Crystal; Symmetry; System; Method; Energy of formation [eV/atom]
Fe₂Co₃RhSi₂; P4̄m2, #115; -; r2SCAN+rVV10; -0.43
MoAs₂P₂; C2/c, #15; -; r2SCAN; -0.20
LiSmOs; P4/nmm; no spin; r2SCAN; 0.15
Li3ZnF5; I41; no spin; r2SCAN+U; -2.93